First-principles data

According to HSE06@PBE, the (11-20) face of trigonal ordered Mg₀.₅Zn₀.₅O [P3m1] (thickness t = 9.9 Å) has a valence band maximum below the vacuum level of 7.23 eV. At the PBEsol level, triclinic ordered Sn₀.₂₅Ge₀.₂₅Si₀.₅O₂ [P1] shows a CBM effective mass of 0.68 m₀. According to SCAN, CaMgSnPBr3 [Pmmm] has a near-Fermi-level density of states (DOS, window half-width ≈ 0.4 eV) of 0.093 states/eV per atom. At the PBE level, the (110) surface of Hf2Pd [I4/mmm] (6.9 Å film) (remark: doubtful: it includes the strain energy of another functional's geometry) shows an E_surf of 1.93 J/m2. At the r2SCAN+rVV10 level, the (010) face of orthorhombic VCoCu [Imm2] (thickness t = 14.0 Å) shows a D(EF) of 0.915 states/eV per atom. According to PBE+D3(BJ), a neutral Se vacancy (site 7 of 7) in W4Se7Te [Pm] (24-atom cell) has an average nearest-neighbor outward relaxation at the defect site of -0.081 Å and a greatest distance moved by any host atom of 0.138 Å. At the PBEsol level, a neutral C vacancy (V_C) (next to 1 Mo, 3 Ta and 2 W) in orthorhombic ordered TaW₀.₅Mo₀.₅C₂ [Amm2] (24-atom cell, chemical potentials of the pure elements) shows a ΔEf of 1.40 eV. According to r²SCAN, orthorhombic molybdenum trioxide (MoO₃) [Cmcm] has a VRH shear modulus G of 49.76 GPa, a Hill-averaged Young's modulus of 128.6 GPa, a VRH Poisson's ratio of 0.292, a longitudinal acoustic velocity (polycrystalline average) of 6.362 km s⁻¹, a S-wave velocity of the polycrystalline material of 3.450 km s⁻¹ and a Debye temperature ΘD from the average sound velocity of 472.2 K. As measured, MoO3 (Pnma) has a Debye temperature of 340 K (calorimetric, specific heat). According to PBEsol, monoclinic GeSi₂O₆ [C2] has an a-axis lattice constant of 8.659 Å, a unit cell dimension b of 4.923 Å and a cell length c of 5.506 Å. According to optB86b-vdW, the (100) face of orthorhombic Si₃GeSn₂ [Imm2] (8.2-Å-thick slab passivated with hydrogen) has a valence band maximum below the vacuum level of 4.54 eV. At the PBE level, monoclinic Sr₂Hf₂Pb₂Bi [Cc] shows a near-Fermi-level density of states (DOS, window half-width ≈ 0.4 eV) of 0.732 states/eV per atom. At the PBE level, the (111) face of L12 Ni₃Fe (thickness t = 8.1 Å) shows a net magnetization of 1.20 μ_B/atom.